When a Zn atom (bonded to 5 O; 3.86 Å from the defect) at an O vacancy holding one H (charge -1; as H on metal; the missing O was bonded to 3 Ga; nearest metals Ga at 1.5 Å, Ga at 1.9 Å, Ga at 2.0 Å, Zn at 2.5 Å and Zn at 3.4 Å) in amorphous Ga-Zn-O with Ga:Zn = 1:2 is calculated with r²SCAN (remark: such values missed their lab check; a learned potential made the glass; it may ionize in a larger cell; metals trap two of the electrons, and in HSE06 such forms are almost never as stable as charge +1), the quadrupole coupling C_Q of ⁶⁷Zn is 11.5 MHz and the field-gradient asymmetry η is 0.68.
We ran LAK on r2SCAN geometries on a Zn atom (bonded to 4 O; 2.81 Å from the defect) at an O vacancy holding two H (charge 0; as two H on metals; the missing O was bonded to 3 In and 1 Zn; nearest metals In at 1.7 Å, Zn at 2.3 Å, In at 2.4 Å, In at 2.7 Å and In at 3.6 Å) in amorphous In-Zn-O with In:Zn = 1:3 (remark: such values missed their lab check; a learned potential made the glass) and found that its quadrupole coupling C_Q of ⁶⁷Zn is 33.0 MHz.
We ran HSE06 on r2SCAN geometries on a Zn atom (bonded to 4 O; 2.74 Å from the defect) at interstitial H (charge -1; as H on metal; nearest metals In at 1.8 Å, Ga at 2.2 Å, Zn at 2.6 Å, Zn at 2.7 Å and Ga at 2.9 Å) in amorphous In-Ga-Zn oxide (In:Ga:Zn = 5:1:6) (remark: such values missed their lab check; a learned potential made the glass; usually not the lowest form at this charge) and found that its quadrupole coupling C_Q of ⁶⁷Zn is -26.0 MHz.
When a Zn atom (bonded to 4 O at 1.90 to 2.11 Å) in amorphous In-Zn-O with In:Zn = 1:2 (defect-free, quenched sample 7) is calculated with HSE06 on r2SCAN geometries (remark: such values missed their lab check; a learned potential made the glass), the quadrupole coupling C_Q of ⁶⁷Zn is 27.3 MHz.
We ran r²SCAN on a Zn atom (bonded to 3 O; 2.91 Å from the defect) at interstitial H (charge +1; as a hydroxyl; nearest metals Zn at 2.4 Å, Zn at 2.5 Å, Zn at 2.6 Å, Zn at 2.6 Å and Ga at 2.8 Å) in amorphous Ga-Zn oxide (Ga:Zn = 1:5) (remark: such values missed their lab check; a learned potential made the glass) and found that its quadrupole coupling C_Q of ⁶⁷Zn is 51.8 MHz and its field-gradient asymmetry η is 0.05.
When a Zn atom (bonded to 4 O; to 3 O without the defect; 3.96 Å from the defect) at an O vacancy holding two H (charge +2; as one H on metal and a hydroxyl; the missing O was bonded to 2 Ga and 1 Zn; nearest metals Zn at 1.7 Å, Ga at 1.8 Å, Ga at 3.0 Å, Ga at 3.1 Å and Ga at 3.6 Å) in amorphous Ga-Zn-O with Ga:Zn = 1:1 is calculated with r²SCAN (remark: such values missed their lab check; a learned potential made the glass; includes a lasting rearrangement of the glass), the quadrupole coupling C_Q of ⁶⁷Zn is -28.9 MHz and the field-gradient asymmetry η is 0.81.
When a Zn atom (bonded to 4 O; 2.85 Å from the defect) at an O vacancy holding two H (charge 0; as two H on metals; the missing O was bonded to 4 In; nearest metals In at 2.2 Å, In at 2.3 Å, In at 2.4 Å, In at 2.8 Å and Zn at 3.0 Å) in amorphous InGaZnO_x (In/Ga/Zn molar ratio 2/1/3) is calculated with LAK on r2SCAN geometries (remark: such values missed their lab check; a learned potential made the glass), the quadrupole coupling C_Q of ⁶⁷Zn is 13.1 MHz.
We ran r²SCAN on a Zn atom (bonded to 5 O; to 4 O without the defect; 2.47 Å from the defect) at interstitial H (charge -1; as a hydroxyl; nearest metals Zn at 2.2 Å, Zn at 2.3 Å, Zn at 2.4 Å, Zn at 2.4 Å and Zn at 2.5 Å) in amorphous In-Zn-O with In:Zn = 1:5 (remark: such values missed their lab check; a learned potential made the glass; metals trap two of the electrons, and in HSE06 such forms are almost never as stable as charge +1; includes a lasting rearrangement of the glass) and found that its quadrupole coupling C_Q of ⁶⁷Zn is 18.1 MHz and its field-gradient asymmetry η is 0.75.
When a Zn atom (bonded to 4 O at 1.92 to 2.03 Å) in amorphous InGaZnO_x (In/Ga/Zn molar ratio 1/3/2) (defect-free, quenched sample 6) is calculated with HSE06 on r2SCAN geometries (remark: such values missed their lab check; a learned potential made the glass), the quadrupole coupling C_Q of ⁶⁷Zn is 14.5 MHz.
When a Zn atom (neighbours O at 1.96, 2.07, 2.14 and 2.16 Å; H at 1.82 Å; nearest metal Zn at 2.96 Å; 1.82 Å from the defect) at two interstitial H from a split H2 (charge 0; as one H on metal and a hydroxyl; the metals nearest to either H are Zn at 1.8 Å, In at 2.0 Å, Zn at 2.5 Å, In at 2.6 Å and In at 2.6 Å) in amorphous In-Zn oxide (In:Zn = 2:1) is calculated with HSE06 on r2SCAN geometries (remark: such values missed their lab check; a learned potential made the glass; the sign means little, as η is near 1), the quadrupole coupling C_Q of ⁶⁷Zn is -20.8 MHz and the field-gradient asymmetry η is 1.
We ran HSE06 on r2SCAN geometries on a Zn atom (bonded to 4 O at 1.90 to 2.06 Å) in amorphous InGaZnO_x (In/Ga/Zn molar ratio 1/1/4) (defect-free, quenched sample 5) (remark: such values missed their lab check; a learned potential made the glass) and found that its quadrupole coupling C_Q of ⁶⁷Zn is -21.8 MHz.
We ran HSE06 on r2SCAN geometries on a Zn atom (neighbours O at 1.93, 1.94 and 1.97 Å; H at 1.67 Å; nearest metal Zn at 2.72 Å; 1.67 Å from the defect) at an O vacancy holding two H (charge 0; as two H on metals; the missing O was bonded to 3 In; nearest metals In at 1.9 Å, In at 2.3 Å, In at 2.4 Å, Zn at 3.2 Å and Zn at 3.3 Å) in amorphous In-Zn-O with In:Zn = 1:1 (remark: such values missed their lab check; a learned potential made the glass; includes a lasting rearrangement of the glass) and found that its quadrupole coupling C_Q of ⁶⁷Zn is -10.1 MHz and its field-gradient asymmetry η is 0.58.
We ran HSE06 on r2SCAN geometries on a Zn atom (bonded to 4 O at 1.97 to 2.11 Å) in amorphous In-Zn oxide (In:Zn = 5:1) (defect-free, quenched sample 5) (remark: such values missed their lab check; a learned potential made the glass) and found that its quadrupole coupling C_Q of ⁶⁷Zn is 23.9 MHz.
We ran HSE06 on r2SCAN geometries on a Zn atom (bonded to 4 O; 3.15 Å from the defect) at an O vacancy (charge +2; the missing O was bonded to 1 In and 3 Zn; nearest metals Zn at 1.9 Å, Zn at 2.4 Å, Zn at 2.4 Å, In at 2.6 Å and Zn at 3.1 Å) in amorphous InGaZnO_x (In/Ga/Zn molar ratio 2/1/2) (remark: such values missed their lab check; a learned potential made the glass; the sign means little, as η is near 1) and found that its quadrupole coupling C_Q of ⁶⁷Zn is -14.7 MHz.
When a Zn atom (bonded to 4 O at 1.95 to 2.09 Å) in amorphous Ga-Zn-O with Ga:Zn = 2:1 (defect-free, quenched sample 7) is calculated with HSE06 on r2SCAN geometries (remark: such values missed their lab check; a learned potential made the glass), the quadrupole coupling C_Q of ⁶⁷Zn is 33.5 MHz.
We ran r²SCAN on a Zn atom (bonded to 4 O; 2.31 Å from the defect) at interstitial H (charge +1; as a hydroxyl; nearest metals Zn at 2.3 Å, Zn at 2.4 Å, Zn at 2.8 Å, Zn at 2.9 Å and In at 2.9 Å) in amorphous In-Ga-Zn oxide (In:Ga:Zn = 1:3:6) (remark: such values missed their lab check; a learned potential made the glass; the sign means little, as η is near 1) and found that its quadrupole coupling C_Q of ⁶⁷Zn is -15.1 MHz and its field-gradient asymmetry η is 0.98.
When a Zn atom (bonded to 4 O; 3.64 Å from the defect) at an O vacancy holding one H (charge +1; as H on metal; the missing O was bonded to 1 In, 1 Ga and 1 Zn; nearest metals Ga at 2.1 Å, Zn at 2.1 Å, In at 2.7 Å, Ga at 2.7 Å and Zn at 3.1 Å) in amorphous InGaZnO_x (In/Ga/Zn molar ratio 1/4/1) is calculated with LAK on r2SCAN geometries (remark: such values missed their lab check; a learned potential made the glass), the quadrupole coupling C_Q of ⁶⁷Zn is 22.2 MHz.
We ran r²SCAN on a Zn atom (bonded to 5 O; 2.90 Å from the defect) at interstitial H (charge +1; as a hydroxyl; nearest metals Zn at 2.6 Å, In at 2.6 Å, In at 2.7 Å, Zn at 2.9 Å and Ga at 3.2 Å) in InGaZnO<sub>4</sub> quenched into the amorphous state at 270 K ps⁻¹ (remark: such values missed their lab check; a learned potential made the glass; includes a lasting rearrangement of the glass) and found that its quadrupole coupling C_Q of ⁶⁷Zn is 11.3 MHz and its field-gradient asymmetry η is 0.38.
When a Zn atom (neighbours O at 1.86, 1.86 and 1.87 Å; nearest metal Zn at 2.93 Å; 2.38 Å from the defect) at an O vacancy (charge +2; the missing O was bonded to 1 Ga and 2 Zn; nearest metals Zn at 2.4 Å, Zn at 2.5 Å, Ga at 3.0 Å, Zn at 3.1 Å and Ga at 3.3 Å) in amorphous InGaZnO_x (In/Ga/Zn molar ratio 1/1/2) is calculated with LAK on r2SCAN geometries (remark: such values missed their lab check; a learned potential made the glass), the quadrupole coupling C_Q of ⁶⁷Zn is 62.3 MHz and the field-gradient asymmetry η is 0.05.